According to PW6B95-D3(BJ)//ωB97X-D3(BJ), the gas-phase ligand exchange via proton transfer MoCl5 + CH3CH(CH3)OH → Mo(CH3CH(CH3)O)Cl4 + HCl (remark: the same calculation in ωB97M-V missed its lab check on activation energies) has a ΔH‡(298 K) relative to separated reactants on the doublet surface of -6.3 kJ/mol. At the r2SCAN level, a Zn atom (bonded to 4 O; 3.19 Å from the defect) at an O vacancy holding one H (charge +1; as H on metal; the missing O was bonded to 1 In and 2 Ga; nearest metals Ga at 2.1 Å, Ga at 2.4 Å, In at 2.7 Å, Zn at 3.2 Å and Zn at 3.2 Å) in amorphous 2:1:2 indium-gallium-zinc oxide (remark: not checked against measurements; a learned potential made the glass; without the cell's charged background, about 0.2 eV higher per unit of positive charge; with the core hole its sign may differ) shows an initial-state zinc 1s core-electron binding energy minus its mean value in the film without defects of -0.25 eV and a change in the atom's initial-state Zn 1s binding energy on introducing the defect of -0.14 eV. According to HSE06, near-interfacial V_O in model 2 of an amorphous SiO2/InGaZnO4 bilayer, both layers amorphous (a-InGaZnO4 side, 5.5 Å from interface 2, local coordination 3 Ga + 1 In, Fermi level at the valence band maximum of a-InGaZnO4, O2 molecule reference) (remark: one site in one model; not converged with the cell's size; not checked against measurements) has an E^f (q = +1) of 1.13 eV and an E^f (q = 0) of 3.91 eV. According to PBEsol at r2SCAN's lattice, O on C's site next to interstitial O in 4H-SiC (P63mc) (4H polytype, charge +2, Cs symmetry) has a bond length r(O–C) in the defect centre of 1.446 Å and a d_avg(O–Si) for the defect O nearest to Si (3 Si neighbors) of 1.824 Å. According to r2SCAN, the Cr(Si) defect in sinoite (Si2ON2) has a Q_Bader(Cr), q = +2 of 2.02 e, a Q_Bader(Cr), q = +1 of 1.96 e, a Q_Bader(Cr), q = 0 of 1.88 e, a Q_Bader(Cr), q = -1 of 1.71 e, a Q_Bader(Cr), q = -2 of 1.38 e and a Q_Bader(Cr), q = -3 of 1.36 e. At the HISS level, the Zr(Si) defect in alpha-quartz SiO2 (P3221, no. 154) (total spin moment of 0 μB in the 0 charge state and 1 μB in the -1 charge state) (remark: the same atoms are lower as another defect; from an extrapolated curve; such barriers missed their lab check, and real ones can be far lower) shows an Eb (Marcus), electron capture, q = 0 of 0.14 eV. At the PBEsol + spin-orbit coupling + Landauer transport level, the asymmetric 43.2° grain boundary (5 -8 4)/(-10 -2 1) (Σ35) in CsCl-type IrAl (remark: the same calculation in r2SCAN missed its lab check on pure metals' clean boundaries; a form of nearly equal energy has another resistance; may not be converged) shows a specific resistance (resistance × area) of 7.70 fΩ m², an electron reflection coefficient R (mean), (5 -8 4) side incidence of 70.0 %, an electron reflection coefficient R (mean), (-10 -2 1) side incidence of 71.2 % and an areal Landauer conductance of 0.09178 ×10¹⁵ S/m². According to transition-state theory on rev-vdW-DF2//r2SCAN+rVV10, the reaction SiH3CH3(g) → SiH2CH3* + H* (dissociative adsorption) at the two atoms of one dimer (bare Si and bare Si) on Cl-terminated Si(001)-(2×1) except at the reaction site (2.36 nm² slab cell) (remark: r2SCAN+rVV10 missed its lab check on barriers) has a log10 of the rate coefficient in s⁻¹ for crossing the barrier out of the adsorbed state at 800 °C of 11.1 and a log10 of the rate coefficient in s⁻¹ for crossing the barrier out of the adsorbed state at 1000 °C of 11.3. According to HSE06, an O vacancy with added N near the interface of amorphous Al2O3 on bixbyite In2O3(001) (7.3 Å into the bixbyite In2O3 from interface 1) (remark: one site in one model) has a spin-only total magnetic moment of the supercell, charge state 0 of 1 μB, a d(N–In), shortest bond of the N atom, q = 0 of 2.126 Å, a Q(N) from IAO analysis, charge state 0 of -0.69 e and a max. Hirshfeld spin per atom (N, q = 0) of 0.74 μB. At the ωB97M-V//PBE0-D3(BJ) level, the gas-phase reaction WO2H2 → WO2H + H (remark: not checked against measurements) shows an enthalpy of bond dissociation at 298 K of 336.6 kJ/mol, a ΔG (298 K, 1 bar) of 300 kJ/mol, a ΔG (500 K, 1 bar) of 274 kJ/mol and a ΔG (700 K, 1 bar) of 248 kJ/mol. According to r2SCAN, a Zn atom (bonded to 4 O at 1.92 to 2.02 Å) in amorphous Ga-Zn oxide (Ga:Zn = 1:5) (defect-free, quenched sample 2) (remark: such values missed their lab check; a learned potential made the glass) has a ⁶⁷Zn quadrupole coupling C_Q (eQV_zz/h) of 14.7 MHz and a ηQ of 0.53. According to optB88-vdW//rev-vdW-DF2, the reaction Ir(EtCp)(cod)* → Ir(cyclo[CCH2CH2CHCHCH2CH2CH])(EtCp)* + H* on Si-terminated IrSi(011) (axes b < a < c) (cod: 1,5-cyclooctadiene) (remark: this method puts whole depositions too far uphill) has a surface reaction energy ΔE, each adsorbate in its own cell of -0.49 eV.